DFT results

C54 Al2Ru, holes | r²SCAN + spin-orbit coupling (remark: The undoped crystal's own electrons and holes change the coefficient by 10 μV/K or more up to 10¹⁸ per cm³ at 300 K, up to 10¹⁹ at 600 K and up to 10¹⁹ at 900 K, and the second set's often at heavier doping and lower temperature too. Those values hang on the gap, and on giving electrons and holes the same relaxation time. HSE06 gives these bands a gap of 0.58 eV) | highest power factor over relaxation time (300 K) 2.4 ×10¹⁰ W/(m K² s) | highest power factor over relaxation time (600 K) 6.1 ×10¹⁰ W/(m K² s) | highest power factor over relaxation time (900 K) 13 ×10¹⁰ W/(m K² s)
cubic ordered In0.75Al0.25As (P-43m, No. 215), electron transport | HSE06 + spin-orbit coupling | highest power factor over relaxation time (300 K) 0.95 ×10¹⁰ W/(m K² s) | highest power factor over relaxation time (600 K) 2.6 ×10¹⁰ W/(m K² s) | highest power factor over relaxation time (900 K) 4.7 ×10¹⁰ W/(m K² s)
orthorhombic stannous chlorophosphate (Sn2(PO4)Cl) (Ama2, No. 40), holes | r²SCAN + spin-orbit coupling | highest power factor over relaxation time (300 K) 9.6 ×10¹⁰ W/(m K² s) | highest power factor over relaxation time (600 K) 26 ×10¹⁰ W/(m K² s) | highest power factor over relaxation time (900 K) 40 ×10¹⁰ W/(m K² s)
BaCaZnTe3 (Cmcm), electrons | r²SCAN + spin-orbit coupling | highest power factor over relaxation time (with a coefficient of at least 100 microvolt per K, 300 K) 3.4 ×10¹⁰ W/(m K² s) | highest power factor over relaxation time (with a coefficient of at least 100 microvolt per K, 600 K) 11 ×10¹⁰ W/(m K² s)
Y2CuInS4 (Cmcm), holes | HSE06 + spin-orbit coupling | highest power factor over relaxation time (300 K) 4.8 ×10¹⁰ W/(m K² s) | highest power factor over relaxation time (600 K) 13 ×10¹⁰ W/(m K² s) | highest power factor over relaxation time (900 K) 22 ×10¹⁰ W/(m K² s)
Sr2MgWO6 (Fm-3m), holes | r²SCAN + spin-orbit coupling | highest power factor over relaxation time (300 K) 32 ×10¹⁰ W/(m K² s) | highest power factor over relaxation time (600 K) 64 ×10¹⁰ W/(m K² s) | highest power factor over relaxation time (900 K) 81 ×10¹⁰ W/(m K² s)
monoclinic O6Re2Sb (C2/c, No. 15), electron transport | r²SCAN + spin-orbit coupling (remark: The undoped crystal's own electrons and holes change the coefficient by 10 μV/K or more up to 10²¹ per cm³ at 300 K, up to 10²¹ at 600 K and up to 10²¹ at 900 K, and the second set's often at heavier doping and lower temperature too. Those values hang on the overlap, and on giving electrons and holes the same relaxation time. r2SCAN can close a real gap. HSE06 gives these bands no gap) | highest power factor over relaxation time (300 K) 0.84 ×10¹⁰ W/(m K² s) | highest power factor over relaxation time (600 K) 1.8 ×10¹⁰ W/(m K² s) | highest power factor over relaxation time (900 K) 1.8 ×10¹⁰ W/(m K² s)
tetragonal AgCdCuSe4Sn (I-4, No. 82), electron transport | HSE06 + spin-orbit coupling | highest power factor over relaxation time (with a coefficient of at least 100 microvolt per K, 600 K) 3.0 ×10¹⁰ W/(m K² s) | highest power factor over relaxation time (with a coefficient of at least 100 microvolt per K, 900 K) 7.0 ×10¹⁰ W/(m K² s)
rhombohedral potassium metaborate (KBO2) (R-3c, No. 167), electron transport | r²SCAN + spin-orbit coupling | highest power factor over relaxation time (300 K) 3.3 ×10¹⁰ W/(m K² s) | highest power factor over relaxation time (600 K) 9.2 ×10¹⁰ W/(m K² s) | highest power factor over relaxation time (900 K) 16 ×10¹⁰ W/(m K² s)
orthorhombic AsMg2N3 (Cmc2_1, No. 36), holes | r²SCAN + spin-orbit coupling | highest power factor over relaxation time (with a coefficient of at least 100 microvolt per K, 300 K) 17 ×10¹⁰ W/(m K² s)
Sn2B2O5 (P1), electrons | r²SCAN + spin-orbit coupling | highest power factor over relaxation time (300 K) 5.7 ×10¹⁰ W/(m K² s) | highest power factor over relaxation time (600 K) 15 ×10¹⁰ W/(m K² s) | highest power factor over relaxation time (900 K) 21 ×10¹⁰ W/(m K² s)
rhombohedral CaN2Zr (R-3m, No. 166), holes | r²SCAN + spin-orbit coupling (remark: The undoped crystal's own electrons and holes change the coefficient by 10 μV/K or more up to 10¹⁸ per cm³ at 900 K, and the second set's often at heavier doping and lower temperature too. Those values hang on the gap, and on giving electrons and holes the same relaxation time. r2SCAN usually makes a gap too narrow. HSE06 gives these bands a gap of 1.38 eV) | highest power factor over relaxation time (with a coefficient of at least 100 microvolt per K, 600 K) 18 ×10¹⁰ W/(m K² s)
orthorhombic BaSb2Zn2 (Pnma, No. 62), holes | r²SCAN + spin-orbit coupling (remark: The undoped crystal's own electrons and holes change the coefficient by 10 μV/K or more up to 10¹⁹ per cm³ at 300 K, up to 10²⁰ at 600 K and up to 10²⁰ at 900 K, and the second set's often at heavier doping and lower temperature too. Those values, of which some even have their sign reversed, hang on the overlap, and on giving electrons and holes the same relaxation time. r2SCAN can close a real gap. HSE06 gives these bands a gap of 0.05 eV) | highest power factor over relaxation time (300 K) 3.4 ×10¹⁰ W/(m K² s) | highest power factor over relaxation time (600 K) 11 ×10¹⁰ W/(m K² s) | highest power factor over relaxation time (900 K) 19 ×10¹⁰ W/(m K² s)
rhombohedral Ca3S8SnSr3 (R-3m, No. 166), holes | r²SCAN + spin-orbit coupling | highest power factor over relaxation time (with a coefficient of at least 100 microvolt per K, 300 K) 11 ×10¹⁰ W/(m K² s)
SnGeS2 (Pmc21), holes | r²SCAN + spin-orbit coupling (remark: The undoped crystal's own electrons and holes change the coefficient by 10 μV/K or more up to 10¹⁸ per cm³ at 900 K, and the second set's often at heavier doping and lower temperature too. Those values hang on the gap, and on giving electrons and holes the same relaxation time. r2SCAN usually makes a gap too narrow. HSE06 gives these bands a gap of 1.28 eV) | highest power factor over relaxation time (300 K) 9.2 ×10¹⁰ W/(m K² s) | highest power factor over relaxation time (600 K) 30 ×10¹⁰ W/(m K² s) | highest power factor over relaxation time (900 K) 50 ×10¹⁰ W/(m K² s)
tetragonal Pd3PtS4 (P4_2/m, No. 84), electron transport | r²SCAN + spin-orbit coupling (remark: The undoped crystal's own electrons and holes change the coefficient by 10 μV/K or more up to 10¹⁹ per cm³ at 300 K, up to 10²⁰ at 600 K and up to 10²⁰ at 900 K, and the second set's often at heavier doping and lower temperature too. Those values hang on the gap, and on giving electrons and holes the same relaxation time. r2SCAN usually makes a gap too narrow. HSE06 gives these bands a gap of 0.76 eV) | highest power factor over relaxation time (300 K) 7.3 ×10¹⁰ W/(m K² s) | highest power factor over relaxation time (600 K) 22 ×10¹⁰ W/(m K² s) | highest power factor over relaxation time (900 K) 37 ×10¹⁰ W/(m K² s)